Crystal, Method, Ce local moment [μ_B]
Chevrel-phase CeMo6Se8, DFT (r2SCAN), 1.00